DFT results

formula; space group; case; method; remark; result; measured
wurtzite ZnSe; P63mc; (10-10) surface, 7.0 Å film; DFT (PBEsol); -; VBM depth below vacuum 5.76 eV; ZnSe (F-43m): ionisation energy = 6.7 eV (approximate)
B₃PN₂; Cmc2₁; Si replacing B (4-fold site), doped with 5.56% silicon; DFT (PBEsol); -; "calculated maximum bandgap in the neighbourhood of the Fermi energy 1.484 eV; calculated gap between the highest occupied and lowest unoccupied levels 0.000 eV"; -
wurtzite aluminium nitride; P6₃mc; (101̄0) facet, film thickness 10.8 Å; DFT (PBEsol); -; calculated energy gap 2.60 eV; bulk AlN (wurtzite, P63mc): band gap = 6.2 eV (298 K)
beta-trigermanium tetranitride; -; (0001) facet, film thickness 7.7 Å; HSE06 hybrid DFT; -; calculated energy gap 1.98 eV; -
elemental antimony; -; (0001)-oriented slab, about 7 Å thick, with bismuth in place of the outermost antimony; DFT (PBEsol); -; electron work function 3.93 eV; -
PdAuSn2; P-3m1; (10-10) surface, 11.0 Å film; r2SCAN meta-GGA; doubtful: it includes the strain energy of another functional's geometry; surface energy per unit area 0.80 J/m²; -
ordered Hf₀.₅Zr₀.₅O₂; I4₁/a; -; HSE06 hybrid DFT; -; calculated energy gap 5.97 eV; -
calcium carbodiimide; C2/m; at a (0001) biaxial strain of -0.5%; rSCAN; -; "calculated maximum bandgap in the neighbourhood of the Fermi energy 4.030 eV; calculated gap between the highest occupied and lowest unoccupied levels 4.030 eV"; -
Ba2YNbO6; Fm-3m; (110) surface, 9.0 Å film; DFT (PBEsol); -; EA 3.14 eV; -
WRuN; P4/nmm; -; DFT (PBEsol); -; DOS within ~0.4 eV of EF 0.659 states/eV per atom; -
Cd₂ZnTe₃; I4̄m2; (100) facet, film thickness 9.0 Å; HSE06 hybrid DFT; -; EA 3.35 eV; -
ordered Mg₀.₅Zn₀.₅O; Pmc2₁; (010) facet, film thickness 11.2 Å; DFT (PBEsol); -; "average nearest-neighbour interatomic distance 1.930 angstrom; slab thickness d between the centres of the outermost atoms 9.310 angstrom; shortest interatomic contact 1.888 angstrom"; -
zinc-blende indium monoarsenide; F4̄3m; Ge replacing As, substitution level 1/16; DFT (PBEsol); -; "a 6.079 angstrom; mean dopant–neighbour distance over the 4 closest atoms 2.593 angstrom; volumetric strain based on volume per atom 0.032 %"; -
NbWTe₄; P6̄m2; Bi replacing Te (next to 3 Nb), substitution level 1/16; rev-vdW-DF2; -; ΔE_sub 1.16 eV; -
ordered Sn₀.₃₇₅Si₀.₁₂₅Ge₀.₅; P4̄3m; -; GFN1-xTB (tight binding); -; compression modulus 69 GPa; -
costibite cobalt sulfoantimonide; -; (010) facet, film thickness 9.7 Å; MACE-MPA-0 (machine-learned potential); -; surface energy per unit area 1.41 J/m²; -
ScBiSb2Te6; -; sheet; DFT (PBEsol); doubtful; VBM depth below vacuum 4.85 eV; -
MgMnS2; Cm; (010) surface, 3.6 Å film; HSE06 hybrid DFT; not the ground state; EA 3.19 eV; -
CeCu₂Ge₂; I4/mmm; (100) facet, film thickness 4.2 Å; DFT (PBE); doubtful; slab thickness d between the centres of the outermost atoms 2.429 angstrom; -
ordered Ta₀.₅Nb₀.₅B; Amm2; -; DFT (PBEsol); without LO-TO splitting; highest phonon wavenumber at q = 0 (without LO–TO splitting) 617 1/cm; -
indium(II) sulfide; C2/m; two-dimensional structure, 1-layer slab; PBEsol+D3(BJ); -; EA 3.75 eV; -
CuRu; P4/mmm; -; DFT (PBE); -; DOS within ~0.4 eV of EF 1.178 states/eV per atom; -
NaI; Fm-3m; (110) surface, 4.5 Å film; DFT (PBEsol); -; calculated lowest direct bandgap 3.520 eV; bulk NaI (Fm-3m): band gap = 5.96 eV (from Wannier series limit, n=1 and 2 lines, optical exciton series)
BaSrF₂I₂; P2₁/m; O replacing F (next to 1 Ba, 2 F and 2 Sr), substitution level 1/8; DFT (PBE); -; "calculated maximum bandgap in the neighbourhood of the Fermi energy 2.788 eV; calculated gap between the highest occupied and lowest unoccupied levels 1.254 eV"; -